Calculated properties

## Mg3Mn2O6 in R-3c
PBE+U results
E<sub>form</sub>: -2.4 eV atom⁻¹

## fluorite titanium dioxide
PBEsol results
E<sub>form</sub>: -2.9 eV atom⁻¹
experimental value: TiO2 (phase not stated): formation enthalpy -944.7 kJ/mol (298 K)

## Sr2HfSnO6 in P4/mmm
rVV10 results
E<sub>form</sub>: -2.9 eV atom⁻¹

## YSc<sub>3</sub>Al<sub>4</sub>N<sub>8</sub> in R-3m
PBE results
E<sub>form</sub>: -1.4 eV atom⁻¹

## zinc-blende silicon carbide
RPBE results
remark: doubtful: it includes the strain energy of another functional's geometry
E<sub>form</sub>: -0.3 eV atom⁻¹
experimental value: formation enthalpy -65.3 kJ/mol (cubic, beta, 298.15 K)

## NbMo<sub>3</sub> in P2/m
MACE-MPA-0 (machine-learned potential) results
E<sub>form</sub>: -0.1 eV atom⁻¹

## HfZrNb<sub>2</sub>O<sub>8</sub> in I-4
LDA results
E<sub>form</sub>: -3.4 eV atom⁻¹

## InGa<sub>2</sub>AlP<sub>4</sub> in R3m
PBEsol results
E<sub>form</sub>: -0.4 eV atom⁻¹

## ordered PbS<sub>0.5</sub>Se<sub>0.5</sub> in P3m1
PBE results
E<sub>form</sub>: -0.5 eV atom⁻¹

## iron palladium in Pm-3m
revTPSS results
remark: not the ground state
E<sub>form</sub>: 0.1 eV atom⁻¹

## SrPbP in P-6m2
PET-OMat-S (machine-learned potential) results
E<sub>form</sub>: -0.4 eV atom⁻¹

## NbSiC2 in P3m1
PBE results
E<sub>form</sub>: 0.0 eV atom⁻¹

## CoAl3 in R-3m
MACE-MPA-0 (machine-learned potential) results
E<sub>form</sub>: -0.2 eV atom⁻¹
experimental value: CoAl3 (phase not stated): formation enthalpy -36.4 kcal/mol (298 K)

## Ta3SbSe16I2 in F222
PBEsol results
E<sub>form</sub>: -0.4 eV atom⁻¹

## thulium nickelate in Pnma
PBE+U results
E<sub>form</sub>: -2.5 eV atom⁻¹

## ThCr2Si2-type LaCo<sub>2</sub>P<sub>2</sub>
vdW-DF-C09 results
E<sub>form</sub>: -1.0 eV atom⁻¹

## SnZnO<sub>2</sub> in P3m1
rev-vdW-DF2 results
remark: doubtful: it includes the strain energy of another functional's geometry
E<sub>form</sub>: -1.3 eV atom⁻¹

## TaZrN<sub>2</sub> in P-6
PET-MAD-S 1.6 (machine-learned potential) results
E<sub>form</sub>: -1.5 eV atom⁻¹

## HfPtSe4 in P2/m
PBE+D3(BJ) results
E<sub>form</sub>: -0.8 eV atom⁻¹

## ordered WS<sub>1.5</sub>Se<sub>0.5</sub> in P-6m2, ordering with P-6m2 symmetry, 15% of pairs unlike
LDA results
remark: doubtful: it includes the strain energy of another functional's geometry
E<sub>form</sub>: -0.9 eV atom⁻¹

## CrMnS<sub>2</sub> in P4/mmm
PBE results
remark: doubtful
E<sub>form</sub>: 0.3 eV atom⁻¹

## Hg<sub>2</sub>SnSe<sub>4</sub> in I-4
PBEsol results
E<sub>form</sub>: -0.3 eV atom⁻¹

## WNiSi in Amm2
r²SCAN results
remark: doubtful: it includes the strain energy of another functional's geometry
E<sub>form</sub>: -0.2 eV atom⁻¹

## Fe2Au3 in I4/mmm
r²SCAN results
remark: doubtful: it includes the strain energy of another functional's geometry
E<sub>form</sub>: 0.1 eV atom⁻¹